According to r2SCAN+rVV10, Cs₂HfBr₄Cl₂ (space group C2/m) has a nearest neighbours (Hf–Cl) of 2.44 Å, a nearest neighbours (Hf–Br) of 2.62 Å and a nearest neighbours (Cs–Br) of 3.68 Å.
According to DFT-r2SCAN, CaMg₂Ag₄Al (space group R3̄m) has a nearest neighbours (Ag–Al) of 2.62 Å, a nearest neighbours (Mg–Ag) of 2.76 Å and a nearest neighbours (Ca–Ag) of 3.15 Å.
At the DFT-r2SCAN level, Ca6Rh2Au (space group Immm) shows a nearest neighbours (Rh–Rh) of 2.65 Å, a nearest neighbours (Ca–Rh) of 2.84 Å, a nearest neighbours (Rh–Au) of 2.95 Å and a nearest neighbours (Ca–Au) of 3.21 Å.
At the DFT-r2SCAN level, Ba₂AuZn₇ (space group P4̄m2) shows a nearest neighbours (Zn–Zn) of 2.60 Å, a nearest neighbours (Au–Zn) of 2.62 Å and a nearest neighbours (Ba–Zn) of 3.48 Å.
According to DFT-r2SCAN, V₂Fe₃Zn₂ (space group Cmmm) has a nearest neighbours (V–Fe) of 2.48 Å and a nearest neighbours (Zn–Zn) of 2.54 Å.
According to r2SCAN+U+rVV10, C₈H₁₄CoO₁₂ (space group P1̄) has a nearest neighbours (H–O) of 0.97 Å, a nearest neighbours (H–C) of 1.09 Å, a nearest neighbours (C–O) of 1.24 Å and a nearest neighbours (Co–O) of 2.04 Å.
At the r2SCAN+rVV10 level, C₂₁H₃₀AuF₆Sb (space group R3) shows a nearest neighbours (C–H) of 1.08 Å, a nearest neighbours (Sb–F) of 1.89 Å and a nearest neighbours (Au–C) of 2.26 Å.
According to r2SCAN+U, K₃Mg₂NiF₉ (space group P3̄m1) has a nearest neighbours (Mg–F) of 1.98 Å, a nearest neighbours (Ni–F) of 2.01 Å and a nearest neighbours (K–F) of 2.81 Å.
At the r2SCAN+U+rVV10 level, Co₂PoO₃Cl₂ (space group P2₁/m) shows a nearest neighbours (Co–O) of 1.96 Å, a nearest neighbours (Po–O) of 1.99 Å and a nearest neighbours (Co–Cl) of 2.42 Å.
According to DFT-r2SCAN, Sc3Ga3Al (space group C2/m) has a nearest neighbours (Ga–Al) of 2.49 Å, a nearest neighbours (Ga–Ga) of 2.50 Å and a nearest neighbours (Sc–Ga) of 2.84 Å.
At the r2SCAN+rVV10 level, CsInNpBr₆ (space group P312) shows a nearest neighbours (Np–Br) of 2.77 Å, a nearest neighbours (In–Br) of 3.20 Å and a nearest neighbours (Cs–Br) of 3.56 Å.
According to DFT-r2SCAN, Y3Ni2Ge4 (space group C2/m) has a nearest neighbours (Ni–Ge) of 2.26 Å, a nearest neighbours (Y–Ni) of 3.00 Å and a nearest neighbours (Y–Ge) of 3.02 Å.
According to DFT-r2SCAN, Ta₂Rh₄Zn₃ (space group C2/m) has a nearest neighbours (Zn–Zn) of 2.55 Å, a nearest neighbours (Ta–Rh) of 2.63 Å and a nearest neighbours (Rh–Zn) of 2.65 Å.
At the r2SCAN+U level, Ba2MnCrO6 (space group C2/m) shows a nearest neighbours (Cr–O) of 1.89 Å, a nearest neighbours (Mn–O) of 1.89 Å and a nearest neighbours (Ba–O) of 2.86 Å.
According to r2SCAN+rVV10, PuH₂I₃ (space group P1̄) has a nearest neighbours (H–H) of 0.75 Å and a nearest neighbours (Pu–I) of 3.10 Å.
At the r2SCAN+U level, K₂SrPuBr₆ (space group P2₁/c) shows a nearest neighbours (Pu–Br) of 3.02 Å, a nearest neighbours (Sr–Br) of 3.03 Å and a nearest neighbours (K–Br) of 3.30 Å.
At the r2SCAN+U+rVV10 level, MoBr₃Cl (space group C2/m) shows a nearest neighbours (Mo–Cl) of 2.48 Å and a nearest neighbours (Mo–Br) of 2.50 Å.
According to r2SCAN+U, CaTiW(PO₄)₃ (space group Cc) has a nearest neighbours (P–O) of 1.51 Å, a nearest neighbours (Ti–O) of 1.98 Å, a nearest neighbours (W–O) of 1.98 Å and a nearest neighbours (Ca–O) of 2.35 Å.
According to DFT-r2SCAN, ScNb₂Ga₄ (space group I4/mmm) has a nearest neighbours (Ga–Ga) of 2.62 Å, a nearest neighbours (Nb–Ga) of 2.76 Å and a nearest neighbours (Sc–Ga) of 2.82 Å.
According to r2SCAN+rVV10, C₁₄H₁₂CoN₈ (space group P1̄) has a nearest neighbours (C–H) of 1.08 Å, a nearest neighbours (N–N) of 1.15 Å, a nearest neighbours (C–N) of 1.33 Å, a nearest neighbours (C–C) of 1.36 Å and a nearest neighbours (Co–N) of 1.98 Å.
According to r2SCAN+U, K₄MnMo₃O₁₂ (space group P1̄) has a nearest neighbours (Mo–O) of 1.75 Å, a nearest neighbours (Mn–O) of 2.06 Å and a nearest neighbours (K–O) of 2.59 Å.
According to DFT-r2SCAN, Li₂BeCl₄ (space group I4̄2m) has a nearest neighbours (Be–Cl) of 2.03 Å and a nearest neighbours (Li–Cl) of 2.38 Å.
At the DFT-r2SCAN level, Sr₃CaCu₄O₈ (space group Pmmm) shows a nearest neighbours (Cu–O) of 1.90 Å, a nearest neighbours (Ca–O) of 2.50 Å and a nearest neighbours (Sr–O) of 2.58 Å.
According to DFT-r2SCAN, RuRh₂Pt₆ (space group C2/m) has a nearest neighbours (Rh–Pt) of 2.72 Å, a nearest neighbours (Pt–Pt) of 2.74 Å and a nearest neighbours (Ru–Pt) of 2.75 Å.